First-principles data

AlTiAu$_{2}$ (space group No. 225); DFT-r2SCAN; imaginary dielectric function ε$_{2}$ (interband only) at 0.5 eV: 23; imaginary dielectric function ε$_{2}$ (interband only) at 0.75 eV: 28; imaginary dielectric function ε$_{2}$ (interband only) at 1 eV: 28; imaginary dielectric function ε$_{2}$ (interband only) at 1.25 eV: 26; imaginary dielectric function ε$_{2}$ (interband only) at 1.5 eV: 16; imaginary dielectric function ε$_{2}$ (interband only) at 2 eV: 12
AgPtSrBa (space group No. 216); DFT-r2SCAN; imaginary dielectric function ε$_{2}$ (interband only) at 3 eV: 9.2; imaginary dielectric function ε$_{2}$ (interband only) at 5 eV: 3.0
NiMnZrSi$_{2}$ (space group No. 119); DFT-r2SCAN; imaginary dielectric function ε$_{2}$ (interband only) at 3 eV: 14; imaginary dielectric function ε$_{2}$ (interband only) at 5 eV: 9.9
Ti$_{6}$FeN$_{4}$ (space group No. 63); DFT-r2SCAN; imaginary dielectric function ε$_{2}$ (interband only) at 3 eV: 13; imaginary dielectric function ε$_{2}$ (interband only) at 5 eV: 8.1
Ti8FeRh3 (space group P4/mmm); DFT-r2SCAN; imaginary dielectric function ε$_{2}$ (interband only) at 0.5 eV: 64; imaginary dielectric function ε$_{2}$ (interband only) at 0.75 eV: 54; imaginary dielectric function ε$_{2}$ (interband only) at 1 eV: 36; imaginary dielectric function ε$_{2}$ (interband only) at 1.25 eV: 35; imaginary dielectric function ε$_{2}$ (interband only) at 1.5 eV: 31; imaginary dielectric function ε$_{2}$ (interband only) at 2 eV: 34
Al$_{3}$Zn$_{2}$Ag$_{2}$ (space group No. 12); DFT-r2SCAN; imaginary dielectric function ε$_{2}$ (interband only) at 0.5 eV: 97; imaginary dielectric function ε$_{2}$ (interband only) at 0.75 eV: 65; imaginary dielectric function ε$_{2}$ (interband only) at 1 eV: 62; imaginary dielectric function ε$_{2}$ (interband only) at 1.25 eV: 48; imaginary dielectric function ε$_{2}$ (interband only) at 1.5 eV: 43; imaginary dielectric function ε$_{2}$ (interband only) at 2 eV: 34
Ag$_{5}$Mg (space group No. 12); DFT-r2SCAN; imaginary dielectric function ε$_{2}$ (interband only) at 0.5 eV: 51; imaginary dielectric function ε$_{2}$ (interband only) at 0.75 eV: 16; imaginary dielectric function ε$_{2}$ (interband only) at 1 eV: 6.3; imaginary dielectric function ε$_{2}$ (interband only) at 1.25 eV: 3.3; imaginary dielectric function ε$_{2}$ (interband only) at 1.5 eV: 2.2; imaginary dielectric function ε$_{2}$ (interband only) at 2 eV: 1.2
SrPdAgSi2 (space group I-4m2); DFT-r2SCAN; imaginary dielectric function ε$_{2}$ (interband only) at 0.5 eV: 39; imaginary dielectric function ε$_{2}$ (interband only) at 0.75 eV: 27; imaginary dielectric function ε$_{2}$ (interband only) at 1 eV: 17; imaginary dielectric function ε$_{2}$ (interband only) at 1.25 eV: 15; imaginary dielectric function ε$_{2}$ (interband only) at 1.5 eV: 13; imaginary dielectric function ε$_{2}$ (interband only) at 2 eV: 9.1
CaAg2InS4 (space group I-42m); DFT-r2SCAN; imaginary dielectric function ε$_{2}$ (interband only) at 0.5 eV: 0.00; imaginary dielectric function ε$_{2}$ (interband only) at 0.75 eV: 0.23; imaginary dielectric function ε$_{2}$ (interband only) at 1 eV: 0.65; imaginary dielectric function ε$_{2}$ (interband only) at 1.25 eV: 0.60; imaginary dielectric function ε$_{2}$ (interband only) at 1.5 eV: 0.88; imaginary dielectric function ε$_{2}$ (interband only) at 2 eV: 1.2
Sn$_{3}$GaSr$_{2}$ (space group No. 8); DFT-r2SCAN; imaginary dielectric function ε$_{2}$ (interband only) at 0.5 eV: 26; imaginary dielectric function ε$_{2}$ (interband only) at 0.75 eV: 23; imaginary dielectric function ε$_{2}$ (interband only) at 1 eV: 27; imaginary dielectric function ε$_{2}$ (interband only) at 1.25 eV: 22; imaginary dielectric function ε$_{2}$ (interband only) at 1.5 eV: 20; imaginary dielectric function ε$_{2}$ (interband only) at 2 eV: 23
IrMo$_{2}$Ti$_{8}$ (space group No. 12); DFT-r2SCAN; imaginary dielectric function ε$_{2}$ (interband only) at 0.5 eV: 92; imaginary dielectric function ε$_{2}$ (interband only) at 0.75 eV: 57; imaginary dielectric function ε$_{2}$ (interband only) at 1 eV: 40; imaginary dielectric function ε$_{2}$ (interband only) at 1.25 eV: 34; imaginary dielectric function ε$_{2}$ (interband only) at 1.5 eV: 33; imaginary dielectric function ε$_{2}$ (interband only) at 2 eV: 24
Ga$_{4}$PtPd$_{3}$Ba$_{2}$ (space group No. 115); DFT-r2SCAN; imaginary dielectric function ε$_{2}$ (interband only) at 3 eV: 6.3; imaginary dielectric function ε$_{2}$ (interband only) at 5 eV: 4.9
IrRb$_{2}$Br$_{2}$Cl$_{4}$ (space group No. 139); r²SCAN+rVV10; imaginary dielectric function ε$_{2}$ (interband only) at 3 eV: 0.27; imaginary dielectric function ε$_{2}$ (interband only) at 5 eV: 1.1
AuPt$_{3}$Sc$_{2}$Si$_{4}$ (space group No. 115); DFT-r2SCAN; imaginary dielectric function ε$_{2}$ (interband only) at 3 eV: 14; imaginary dielectric function ε$_{2}$ (interband only) at 5 eV: 6.9
IrMgBa (space group No. 129); DFT-r2SCAN; imaginary dielectric function ε$_{2}$ (interband only) at 0.5 eV: 19; imaginary dielectric function ε$_{2}$ (interband only) at 0.75 eV: 5.4; imaginary dielectric function ε$_{2}$ (interband only) at 1 eV: 9.1; imaginary dielectric function ε$_{2}$ (interband only) at 1.25 eV: 17; imaginary dielectric function ε$_{2}$ (interband only) at 1.5 eV: 20; imaginary dielectric function ε$_{2}$ (interband only) at 2 eV: 20
Y$_{6}$SbP$_{3}$S$_{2}$ (space group No. 12); DFT-r2SCAN; imaginary dielectric function ε$_{2}$ (interband only) at 3 eV: 7.7; imaginary dielectric function ε$_{2}$ (interband only) at 5 eV: 7.9